First-principles data

NiSe(101) slab (P4$_{2}$/mnm), 9.3 Å thick
functional: MS0
work function: 5.19 eV

Zr2TaGe2 (P4/mbm)
functional: DFT (PBEsol)
density of states within about 0.2 eV of the Fermi level: 0.435 states/eV per atom

MgZn$_{3}$Se$_{3}$Te (R3m)
functional: r2SCAN meta-GGA
energy of formation: -0.90 eV/atom

TiSnPt2Se8 (P3m1)
functional: OFR2
density of states within about 0.4 eV of the Fermi level: 0.214 states/eV per atom